Calculated properties

* wurtzite AlN (space group P63mc), O on N's site next to O on N's site, charge 0, C1 symmetry: PBEsol at r²SCAN's lattice mean distance from O to 3 Al neighbours (for the defect's O with the shorter distance to its nearest Al) 1.819 Å, mean distance from O to 3 Al neighbours (for the defect's O with the longer distance to its nearest Al) 1.863 Å